BaNi$_{2}$TeO$_{6}$ (space group P312) / r2SCAN+U / largest site-resolved magnetic moment: 1.70 μ_B / μ_0M_s: 0.32 T / energy advantage of parallel spin alignment over the best alternative arrangement: 0.0 meV per magnetic atom
TiNbO$_{4}$ (space group Cmmm) / PBE / largest site-resolved magnetic moment: 0.20 μ_B / μ_0M_s: 0.08 T / absolute value of the spin polarization at E$_{F}$: 28 % / energy advantage of parallel spin alignment over the best alternative arrangement: 2 meV per magnetic atom
Li$_{2}$Fe$_{3}$Te$_{2}$O$_{12}$ (space group P1) / r2SCAN+U (remark: the magnetic order is undecided) / largest site-resolved magnetic moment: 3.98 μ_B / μ_0M_s: 0.23 T
BaRuO4 (space group Pnma) / PBEsol / largest site-resolved magnetic moment: 0.62 μ_B / μ_0M_s: 0.00 T / energy advantage of parallel spin alignment over the best alternative arrangement: -61 meV per magnetic atom
cubic EuHfO$_{3}$ / r2SCAN+rVV10 / largest site-resolved magnetic moment: 6.88 μ_B / μ_0M_s: 1.18 T / energy advantage of parallel spin alignment over the best alternative arrangement: 3 meV per magnetic atom
Y$_{2}$NbBe$_{4}$S (space group P$\bar{6}$m2) / r2SCAN / largest site-resolved magnetic moment: 0.18 μ_B / μ_0M_s: 0.00 T / absolute value of the spin polarization at E$_{F}$: 0.0 % / energy advantage of parallel spin alignment over the best alternative arrangement: -22 meV per magnetic atom
EuHgSn (space group P6$_{3}$mc) / r2SCAN+rVV10 / largest site-resolved magnetic moment: 6.87 μ_B / μ_0M_s: 1.01 T / absolute value of the spin polarization at E$_{F}$: 64 % / energy advantage of parallel spin alignment over the best alternative arrangement: 4 meV per magnetic atom
La$_{2}$ThFeSb$_{6}$ (space group C2) / r2SCAN / largest site-resolved magnetic moment: 2.73 μ_B / μ_0M_s: 0.00 T / absolute value of the spin polarization at E$_{F}$: 0.0 % / energy advantage of parallel spin alignment over the best alternative arrangement: -108 meV per magnetic atom
Li$_{3}$Mo$_{3}$O$_{8}$ (space group R3m) / r2SCAN / largest site-resolved magnetic moment: 0.23 μ_B / μ_0M_s: 0.00 T
Fe$_{2}$(NH$_{3}$)$_{2}$O$_{3}$ (space group R32) / r2SCAN / largest site-resolved magnetic moment: 3.46 μ_B / μ_0M_s: 0.00 T / energy advantage of parallel spin alignment over the best alternative arrangement: -462 meV per magnetic atom
CeNi$_{4}$In (space group F$\bar{4}$3m) / r2SCAN (remark: the magnetic order is undecided) / largest site-resolved magnetic moment: 0.15 μ_B / μ_0M_s: 0.05 T / absolute value of the spin polarization at E$_{F}$: 5 % / energy advantage of parallel spin alignment over the best alternative arrangement: 1 meV per magnetic atom
Rb$_{2}$OsO$_{4}$ (space group I4/mmm) / r2SCAN+rVV10 (remark: the magnetic order is undecided) / largest site-resolved magnetic moment: 0.45 μ_B / μ_0M_s: 0.14 T / absolute value of the spin polarization at E$_{F}$: 75 % / energy advantage of parallel spin alignment over the best alternative arrangement: 0.0 meV per magnetic atom